Simulation summary

At the PBEsol level, boundary diffusion of In in hcp Ru along the (10-12)[1-210] symmetric tilt boundary (remark: the same calculation in r2SCAN missed its lab check) shows a [1-210] diffusion activation energy, migration plus any defect formation of 3.87 eV, a [10-1-1] diffusion activation energy, migration plus any defect formation of 4.52 eV, a change in diffusion activation energy from bulk to boundary (direction of lowest activation energy) of -1.17 eV and an effective boundary activation energy with segregation, Q_gb + E_seg, minus the bulk activation energy (lowest-Q direction) of -1.88 eV.